Simulation summary

compound, symmetry, method, surface energy per unit area [J m⁻²]
Mg5Ta4O15 (0001), P3, r²SCAN, 0.8